First-principles data

CaHfIrZn (1 1 0) (F-43m), 7.0 Å film / PBE (remark: doubtful: it includes the strain energy of another functional's geometry) / surface energy 1.13 J/m2
ordered CsYHgSe₂.₅S₀.₅ (Amm2) / r2SCAN / formation energy -1.47 eV/atom
ordered TaWGe₀.₅Si₃.₅ (Cm) / WC (remark: doubtful: it includes the strain energy of another functional's geometry) / formation energy -0.39 eV/atom
ordered In₀.₄Al₀.₆P₀.₈As₀.₂ (11-20) (R3m), 6.0 Å film / LDA (remark: doubtful: it includes the strain energy of another functional's geometry) / surface energy 0.98 J/m2
ZrNb2CN2 (C2/m), Hf substituting for Zr, 1 in 5 / r2SCAN / substitution energy -0.14 eV
ordered Cd₀.₅Zn₀.₅Cl₂ (C2/m) / r2SCAN / theoretical band gap 4.29 eV
alpha-quartz SiO2 (P3121), (0001) surface, 12.7 Å film / LAK / electron affinity 4.50 eV [experiment: SiO2 (amorphous): electron affinity = 0.9 eV (298 K)]
zinc-blende GaSb (F-43m), In substituting for Ga, 1 in 16 / SevenNet-l3i5+D3(BJ) (machine-learned potential) / substitution energy 0.16 eV
ordered In₀.₇₅Ga₀.₂₅Sb (Cm) / PBE / lowest optical phonon at the zone centre (negative if imaginary) 32.81 cm⁻¹
Al₇AsSb₆ (R3m), neutral vacant aluminum site (VAl) (site 3 of 7), 42-atom cell / HSE06 (remark: doubtful) / net spin moment of the cell 0.000 μB / largest spin moment on one atom 0.007 μB
Ti₂AlC MAX phase (11-20), 6.1 Å film / PBE / mean distance to the nearest neighbour 2.208 Å / distance between the film's outermost nuclei 4.462 Å / shortest distance between two atoms 1.991 Å
monoclinic ZrO₂ (0 0 1), 10.4 Å film / PBEsol / ionization potential 7.06 eV
baddeleyite-type TiO2 (P21/c), (010) surface, 7.3 Å film / PBEsol / ionization potential 5.73 eV [experiment: TiO2 (anatase, I41/amd): ionisation energy = 7.3 eV (valence band maximum relative to vacuum)]
CdZn₂Te₃ (11-20) (P3m1), 6.7 Å film / PBE / theoretical band gap 1.63 eV
HfGeSn4N8 (Pm) / PBEsol / mean distance from Ge to its 4 nearest neighbours 1.917 Å / mean distance from Hf to its 4 nearest neighbours 2.026 Å
ScGaN2 (R-3m), neutral N vacancy, 28-atom cell / PBE / mean outward shift of the defect site's first shell of neighbours 0.050 Å / largest shift of a host atom 0.064 Å